{"compound": "am-InGaZnO4", "system": "O atom (bonded to 1 In and 2 Ga at 1.80 to 2.15 Å), pristine structure from quench run 6", "method": "HSE06 on r2SCAN geometries", "remark": "such values missed their lab check; a learned potential made the glass", "¹⁷O QCC (C_Q) [MHz]": 4.47}